Simulation summary

Formula	Space group	System	Functional	Remark	Result	lab value
K2Si4O9	No. 176	-	r²SCAN	-	electronic permittivity 2.61; ionic permittivity 4.35; refractive index 1.62; birefringence 0.010; reflectance below the gap 0.056; electronic polarisability 15.1 Å³ per formula unit	K2Si4O9 (amorphous): refractive index 1.495 (at 589 nm)
Sr3(BO3)As	No. 194	conduction electrons	r2SCAN + spin-orbit coupling	-	Seebeck coefficient at 900 K (doping 1e+18 per cm³) -630 μV/K; Seebeck coefficient at 900 K (doping 1e+19 per cm³) -436 μV/K; Seebeck coefficient at 900 K (doping 1e+20 per cm³) -270 μV/K; Seebeck coefficient at 900 K (doping 1e+21 per cm³) -153 μV/K	-
TeF4	No. 19	-	r2SCAN+rVV10	-	mean on site force constant (Te) 495 N/m; mean on site force constant (F) 139 N/m	-
CaCoF6	No. 148	-	r2SCAN+U	-	highest phonon frequency 698 cm-1; highest longitudinal phonon frequency at gamma 698 cm-1; mean phonon frequency 311 cm-1; Debye temperature of the mean phonon frequency 598 K; widest phonon gap 92 cm-1; zero point energy 57.9 meV/atom	-
AuTe2I	No. 51	conduction electrons	HSE06 + spin-orbit coupling	-	Seebeck coefficient at 600 K (doping 1e+18 per cm³) 14 μV/K; Seebeck coefficient at 600 K (doping 1e+19 per cm³) 11 μV/K; Seebeck coefficient at 600 K (doping 1e+20 per cm³) -11 μV/K; Seebeck coefficient at 600 K (doping 1e+21 per cm³) -64 μV/K	-
AuTa2F12	P-1	-	r2SCAN+rVV10	-	mean phonon frequency (Au) 107 cm-1; mean phonon frequency (Ta) 173 cm-1; mean phonon frequency (F) 317 cm-1	-
Al5Sb3Se3	No. 25	-	r2SCAN+rVV10 and r2SCAN	-	mean longitudinal polar phonon 34 meV	-
AuPO4	No. 15	hole transport	r2SCAN + spin-orbit coupling	-	Seebeck coefficient at 600 K (doping 1e+18 per cm³) 811 μV/K; Seebeck coefficient at 600 K (doping 1e+19 per cm³) 612 μV/K; Seebeck coefficient at 600 K (doping 1e+20 per cm³) 414 μV/K; Seebeck coefficient at 600 K (doping 1e+21 per cm³) 214 μV/K	-
PtS2	No. 166	conduction electrons	r2SCAN + spin-orbit coupling	The undoped crystal's own electrons and holes change the coefficient by 10 μV/K or more up to 10¹⁸ per cm³ at 900 K, and the second set's often at heavier doping and lower temperature too. Those values hang on the gap, and on giving electrons and holes the same relaxation time. r2SCAN usually makes a gap too narrow. HSE06 gives these bands a gap of 1.77 eV	Seebeck coefficient at 600 K (doping 1e+18 per cm³) -699 μV/K; Seebeck coefficient at 600 K (doping 1e+19 per cm³) -501 μV/K; Seebeck coefficient at 600 K (doping 1e+20 per cm³) -307 μV/K; Seebeck coefficient at 600 K (doping 1e+21 per cm³) -137 μV/K	-
Ta2Rh2InSb	I-42d	-	HSE06 + spin-orbit coupling	-	undoped carriers of each sign (600 K) 5.4e+14 per cm³; undoped carriers of each sign (900 K) 7.9e+16 per cm³	-
ScAl3N4	No. 8	at 600 K	r²SCAN	-	frequency below which heat is carried (50%) 152 cm-1; frequency below which heat is carried (90%) 378 cm-1	-
K2TeS3	No. 14	-	r2SCAN+rVV10	-	rms displacement along one axis at 0 K (K) 0.067 Å; rms displacement along one axis at 0 K (Te) 0.046 Å; rms displacement along one axis at 0 K (S) 0.064 Å	-